Simulation summary

## Sc4Rh2PdSn in R-3m
DFT-r2SCAN results
CIE L*: 64
CIELAB a*: 8
b*: -5
CIELAB chroma C*: 9

## Chevrel-phase TlMo6S8
DFT-r2SCAN results
CIE L*: 70
CIELAB a*: 1
b*: 1
CIELAB chroma C*: 2

## HfRhIn5 in P4/mmm
DFT-r2SCAN results
CIE L*: 78
CIELAB a*: 2
b*: 0.00
CIELAB chroma C*: 2

## Hf2ZrMo in P4/mmm
DFT-r2SCAN results
CIE L*: 76
CIELAB a*: 3
b*: 6
CIELAB chroma C*: 7

## LaRuPdGe2 in I-4m2
DFT-r2SCAN results
CIE L*: 74
CIELAB a*: 3
b*: 6
CIELAB chroma C*: 7

## Ni3Cu2 in R-3m
DFT-r2SCAN results
CIE L*: 86
CIELAB a*: 1
b*: 3
CIELAB chroma C*: 3

## YTaIr2Al in I-4m2
DFT-r2SCAN results
CIE L*: 73
CIELAB a*: -1
b*: 1
CIELAB chroma C*: 1

## LaMgCu4 in F-43m
DFT-r2SCAN results
CIE L*: 80
CIELAB a*: 5
b*: 5
CIELAB chroma C*: 7

## EuPd3B in Pm-3m
DFT-r2SCAN results
CIE L*: 78
CIELAB a*: -10
b*: 9
CIELAB chroma C*: 14

## Ba2PdSb2 in C2/m
r²SCAN+rVV10 results
CIE L*: 68
CIELAB a*: 0.00
b*: 1
CIELAB chroma C*: 1

## Ti2VW in F-43m
DFT-r2SCAN results
CIE L*: 77
CIELAB a*: 1
b*: 2
CIELAB chroma C*: 2

## Hf6ZnBi2 in P-62m
DFT-r2SCAN results
CIE L*: 77
CIELAB a*: -2
b*: 5
CIELAB chroma C*: 6